Calculated properties

[r2SCAN molecular dynamics] SiO₂(101) (α-cristobalite) with a surface F density of 4.9 nm⁻², recoil ejection of O from the surface, 11.92 eV primary knock-on atom O, 1.42 Å deeper than the outermost atom, 2 O–Si bonds to the slab, directed along the normal toward vacuum, 1.63 nm² cell, 0 K, one simulation: gain in potential energy (at 92.49 fs) = 9.55 eV, gain in potential energy (at 128.42 fs) = 9.64 eV
[rev-vdW-DF2] the reaction BF* → B* + F* on Mo(321) precovered with 23.4 B per nm², 1.11 nm² cell (remark: this method missed its lab check on clean surfaces' barriers; the layer has a lower arrangement that the search missed): activation barrier from the adsorbed reactant = 1.09 eV, energy of the transition state less that on the clean surface, both relative to the gas = 0.73 eV
[rev-vdW-DF2//r2SCAN+rVV10] m-ZrO₂(1̄11) hydroxylated with 4.5 bridging OH nm⁻², reaction C4H9S* + H* → BuSH at a full inhibitor layer of butanethiol (bound by BuSH + OH* → C4H9S* + H2O; 3.0 per nm²), simulation cell cross-section 1.33 nm² (remark: r2SCAN+rVV10 missed its lab check on layers' densities and losses): activation barrier = 0.87 eV, reaction energy (to the adsorbed products) = 0.84 eV, reaction energy (to the separated products) = 1.76 eV, desorption energy of the gaseous product = 0.93 eV
[r2SCAN+rVV10] ZrCl₄ adsorbed on the clean Cu(111) surface, 1.14 intact molecules per nm²: shortest bond from adsorbate Zr to surface Cu = 2.43 Å, shortest bond from adsorbate Cl to surface Cu = 2.48 Å, largest change in Zr-Cl bond length on adsorption = 0.155 Å